O at an interstitial site in amorphous In-Ga oxide (In:Ga = 2:1 at. ratio), at a site where it rests at charge 0 as a peroxide ion, with O bonded to In at 2.12 Å, In at 2.19 Å, and O bonded to In at 2.22 Å, In at 2.25 Å, In at 2.35 Å, Fermi level at the conduction band minimum, against ½O2 / DFT-HSE06 (remark: a learned potential made the glass; not checked against measurements, and a related check on crystals missed; a single hole may be bound too weakly; one site in one model) / formation energy (charge -1) 0.82 eV
cyclic CH(O)CHCHCHCHCH adsorbed on the Ru(101̄5) surface / RPBE//rev-vdW-DF2 (remark: the same calculation in rev-vdW-DF2 missed its lab check) / formation energy (against H2O(g), CH4(g) and H2(g)) 7.07 eV
PF₂O(ads) on Co(0001) / r²SCAN+rVV10//rev-vdW-DF2 (remark: the same calculation in rev-vdW-DF2 missed its lab check) / formation energy (against H2O(g), PH3(g), HF(g) and H2(g)) -3.13 eV
CCHCH(O)CCC(ads) on Mo(110) / optB88-vdW//rev-vdW-DF2 (remark: the same calculation in rev-vdW-DF2 missed its lab check) / formation energy (against CH4(g), H2O(g) and H2(g)) 5.57 eV
CH3C(CH2)NH adsorbed on Ni/Si-terminated NiSi(111) / r²SCAN+rVV10//rev-vdW-DF2 (remark: the same calculation in rev-vdW-DF2 missed its lab check) / formation energy (against CH4(g), NH3(g) and H2(g)) 1.30 eV
H at an interstitial site in amorphous In-Zn oxide (In:Zn = 5:1 at. ratio), averaged over 6 sites with the hydroxyl O coordinated by 2 In and 1 Zn, EF at the CBM, referenced to ½H₂ / DFT-HSE06 (remark: a learned potential made the glass; not checked against measurements) / formation energy (charge +1) -1.31 eV
an O vacancy near the interface of amorphous SiO2 on amorphous InGaZnO4, 0.3 Å into the amorphous SiO2 from interface 1, at a site bonded to 1 In + 1 Si + 1 Zn, Fermi level at the VBM of amorphous InGaZnO4, against O2 molecules / HISS (remark: one site in one model; not checked against measurements) / formation energy (charge +1) 2.38 eV / formation energy (charge 0) 5.39 eV
an O vacancy in amorphous In-Ga-Zn oxide (In:Ga:Zn = 2:3:1), mean over sites, Fermi level at the conduction band minimum, against ½O2 / DFT-HSE06 (remark: a learned potential made the glass; not checked against measurements) / formation energy (charge +2) 3.40 eV
SiI₃(ads) on PtSi(011) (b < a < c setting) with outermost Si layer / rev-vdW-DF2 (remark: this method missed its lab check; a pose with a barely broken bond is lower; some starts fell apart, so it may be short-lived) / formation energy (against HI(g), SiH4(g) and H2(g)) -3.49 eV
F at an interstitial site in amorphous In-Ga oxide (In:Ga = 1:1 at. ratio), mean across sites, EF at CBM, reservoir ½F₂ / HISS (remark: a learned potential made the glass; not checked against measurements) / formation energy (charge -1) -3.61 eV
Ni(cyclo[C(CHCH3)CHCHCHCH]) adsorbed on Ni-terminated δ-Ni2Si(100) (axes b < a < c) / RPBE//rev-vdW-DF2 (remark: the same calculation in rev-vdW-DF2 missed its lab check) / formation energy (against Ni(s), CH4(g) and H2(g)) 7.35 eV
Ti(N(CH3)2)2(NH2)Cp adsorbed on N/Ti-terminated TiN(100) / optB88-vdW//rev-vdW-DF2 (remark: the same calculation in rev-vdW-DF2 missed its lab check; some starts fell apart, so it may be short-lived) / formation energy (against Ti(s), CH4(g), NH3(g) and H2(g)) 4.72 eV
Mo(NH₂)(PF₃)/β-Mo₂N(001) (mixed Mo/N termination) / RPBE//rev-vdW-DF2 (remark: the same calculation in rev-vdW-DF2 missed its lab check; some starts fell apart, so it may be short-lived) / formation energy (against Mo(s), HF(g), PH3(g), NH3(g) and H2(g)) -0.86 eV
CHCNCH(ads) on Ir(111) / rev-vdW-DF2 (remark: this method missed its lab check) / formation energy (against CH4(g), NH3(g) and H2(g)) 3.80 eV
SiCl₃ adsorbed on tetragonal MoSi₂(110) with mixed Mo/Si termination / optB88-vdW//rev-vdW-DF2 (remark: the same calculation in rev-vdW-DF2 missed its lab check) / formation energy (against HCl(g), SiH4(g) and H2(g)) -4.03 eV
N_O in amorphous In-Ga-Zn-O (In:Ga:Zn = 3:2:1), site: O, original coordination: 2 Ga (1.88, 1.89 Å) + 2 In (2.25, 2.29 Å), Fermi level: CBM, reference states: ½N₂ and ½O₂ / HISS (remark: a learned potential made the glass; not checked against measurements, and a related check on crystals missed; one site in one model) / formation energy (charge +1) 6.29 eV / formation energy (charge -1) 3.63 eV
H_i near the a-Al₂O₃/a-InGa₃Zn₂O₈ interface, 5.7 Å from interface 2 in a-Al₂O₃, bonded to 1 O for q = +1 and to 2 Al for q = -1, EF at the VBM of a-InGa₃Zn₂O₈, relative to H₂ molecules / DFT-HSE06 (remark: one site in one model; its depth differs with its charge; not checked against measurements) / formation energy (charge -1) 4.65 eV
H_i near the a-HfO₂/a-InGaZnO₄ interface, 1.9 Å into the amorphous InGaZnO4 from interface 1, bonded to 1 O at charge +1, bonded to 1 O at charge -1, Fermi level at the VBM of amorphous InGaZnO4, against H2 molecules / DFT-HSE06 (remark: one site in one model; its depth differs with its charge; not checked against measurements) / formation energy (charge +1) -3.27 eV
Ru(cyclo[C(CHCH3)CHCHCHCH]) adsorbed on Ru/Si-terminated CsCl-type RuSi(110) / rev-vdW-DF2 (remark: this method missed its lab check) / formation energy (against Ru(s), CH4(g) and H2(g)) 7.00 eV
Al(hfac)(CH3) adsorbed on Rh(211), hfac: hexafluoroacetylacetonate / RPBE//rev-vdW-DF2 (remark: the same calculation in rev-vdW-DF2 missed its lab check) / formation energy (against Al(s), CH4(g), H2O(g), HF(g) and H2(g)) 9.30 eV
interstitial F in loosely packed, low-density amorphous InGaZnO₄ (5.24 g/cm³), site occupied as fluoride at defect charge -1, F shared by two Zn cations 1.96 and 1.98 Å away, electron chemical potential at the CBM, ½F₂ reference state / DD-PBE0 (remark: a learned potential made the glass; not checked against measurements; one site in one model) / formation energy (charge -1) -4.14 eV
CNH₂ adsorbate on Al₃Ti(110), Al-terminated / RPBE//rev-vdW-DF2 (remark: the same calculation in rev-vdW-DF2 missed its lab check) / formation energy (against CH4(g), NH3(g) and H2(g)) 2.46 eV
TiCp adsorbed on Si-terminated C49-TiSi2(021) (axes a < c < b) / RPBE//rev-vdW-DF2 (remark: the same calculation in rev-vdW-DF2 missed its lab check) / formation energy (against Ti(s), CH4(g) and H2(g)) 4.14 eV
SiCHCH₂ adsorbed on Al-terminated theta-CuAl₂(001) / rev-vdW-DF2 (remark: this method missed its lab check) / formation energy (against CH4(g), SiH4(g) and H2(g)) 1.72 eV